PBEsol at r2SCAN's lattice run on zinc-blende GaAs, V_As-H_i, charge +2, C3v symmetry, local vibrational mode: the highest of 2, mainly a stretch of Ga-H finished: harmonic frequency calculated in the 64-atom host supercell with one k-point = 1555 cm-1
RPBE at r2SCAN's lattice run on BN (No. 216), point defect B_i, charge -1, Cs but nearly C2v symmetry, local vibrational mode: the 3rd highest of 3 finished: ω_harm = 1486 cm-1
rev-vdW-DF2 run on Si(100)-(2×1)-H phase with all dimers doubly occupied as H–Si–Si–H, band of the bend of CH bonded to two C (mixed with the skeletal bend at C bonded to two C and Si; the 8th highest in wavenumber of 9 such; one mode per cell) at the reacting site after the step Si-H* + SiPh(OMe)3 → Si-SiPh(OMe)2* + MeOH, 1.2 nm² surface cell (remark: the product may have lower forms) finished: harmonic vibrational wavenumber ν̃ = 730 cm-1
rev-vdW-DF2 run on clean β-Si3N4(0001) surface, band of the rock of CH3 bonded to Si (the highest in wavenumber of 3 such; one mode per cell) at the reacting site after the step SiMe3(NMe2) → SiMe3* + NMe2*, 1.5 nm² surface cell (remark: such values missed their lab check in r2SCAN+rVV10; the product may have lower forms) finished: harmonic vibrational wavenumber ν̃ = 859 cm-1
DFT (r2SCAN) run on 4H-SiC, C_i-O_i, 4H polytype, charge -1, Cs symmetry, local vibrational mode: the 4th highest of 5 found about its light atoms, mostly of atoms other than the defect's C and O, in a phonon gap (remark: its lab check passed, but had no case like this) finished: ω_harm = 699 cm-1, vibrational frequency in the harmonic approximation with the defect's C labelled as ¹³C rather than ¹²C = 697 cm-1, ω_harm (¹⁶O→¹⁸O at defect O) = 697 cm-1
rev-vdW-DF2 run on hydroxylated (-111) face of monoclinic-phase HfO2 with singly coordinated OH at 2.3 nm⁻² and bridging OH at 2.3 nm⁻², band of the C-F stretch of CF bonded to C and two F (one mode per cell) at the reacting site after the step OH* + CF3COOH → O2CCF3* + H2O, 1.3 nm² surface cell (remark: such values missed their lab check in r2SCAN+rVV10; the product may have lower forms) finished: harmonic vibrational wavenumber ν̃ = 1150 cm-1
r2SCAN+rVV10 run on α-cristobalite SiO2(101) with 4.9 single silanols per nm², loss peak (mostly the umbrella of CH3 bonded to Si) in the infrared difference spectrum (after less before, reacting groups only, field normal to the surface, 20 cm-1 line width) of the step O-SiMe3* + MgCp2 → O-Mg(C5H5)* + Si(C5H5)Me3 (earlier: SiMe3(NMe2) binds at O-H and loses NMe2 as HNMe2), 1.6 nm² cell (remark: such values missed their lab check in r2SCAN+rVV10; the product may have lower forms) finished: harmonic vibrational wavenumber ν̃ = 1274 cm-1
RPBE at r2SCAN's lattice run on cubic Y2O3 (Ia-3), N on O's site next to Si on Y's site, charge +4, C1 symmetry, local vibrational mode: the highest of 6 (remark: its lab check passed, but had no case like this) finished: ω_harm = 932 cm-1
PBEsol at r2SCAN's lattice run on ZrSiO4 (I41/amd), vacancy of Si next to interstitial H, charge -3, C1 but nearly Cs symmetry, local vibrational mode: the only one, mainly a stretch of O-H finished: ω_harm = 3124 cm-1
rev-vdW-DF2 run on amorphous InGaZnO4 surface with 6.9 OH groups per nm², band of the torsion of OH bonded to Ga (one mode per cell) at the reacting site before the step O-H* + O-AlMe2* → (O)2AlMe* + CH4 (earlier: AlMe3 monomer binds at O-H and loses Me as CH4), 1.2 nm² surface cell (remark: such values missed their lab check in r2SCAN+rVV10; one small patch, and a learned potential made the glass) finished: harmonic vibrational wavenumber ν̃ = 363 cm-1
r2SCAN+rVV10 run on bare Ru(0001), band of the rock of CH2 bonded to O and Ru (mixed with the twist of CH2 bonded to O and Ru; one mode per cell) at the reacting site after the step OMe* → H2C=O* + H* (earlier: OMe is adsorbed alone), 1.0 nm² cell (remark: such values missed their lab check in r2SCAN+rVV10; the product may have lower forms) finished: harmonic vibrational wavenumber ν̃ = 636 cm-1, ω_harm (D in place of H) = 464 cm-1
DFT (PBEsol) run on clean Si0.25Ge0.75(001)-2×1, band of the antisymmetric P-H stretch of PH2 bonded to Si (one mode per cell) at the reacting site after the step PH3(g) → PH2* + H* (at the two atoms of one dimer (bare Si and bare Si)), 2.5 nm² cell (remark: the product may have lower forms) finished: harmonic vibrational wavenumber ν̃ = 2283 cm-1
RPBE run on 2H-MoS2 (No. 194), V_Mo-H_i, 2H polytype, at the measured lattice, charge -3, Cs symmetry, local vibrational mode: the 2nd highest of 3, a bend or wag of H across its bond to S (remark: the structure may be metastable in r2SCAN) finished: ω_harm = 663 cm-1
HSE06 at r2SCAN's lattice run on hexagonal GaN, Fe_Ga-Be_i, charge +2, Cs symmetry, local vibrational mode: the 2nd highest of 5 finished: ω_harm = 835 cm-1
r2SCAN+rVV10 run on uncovered InAs(110), band of the rock of CH3 bonded to N (the higher in wavenumber of 2 such; one mode per cell) at the reacting site after the step SiMe3(NMe2) → SiMe3* + NMe2*, 1.6 nm² surface cell (remark: the product may have lower forms) finished: harmonic vibrational wavenumber ν̃ = 1246 cm-1
RPBE at r2SCAN's lattice run on MgO (No. 225), Ga_Mg-H_i, charge -2, C3v symmetry, local vibrational mode: the highest of 2 finished: harmonic frequency calculated in the 78-atom host supercell with one k-point = 1667 cm-1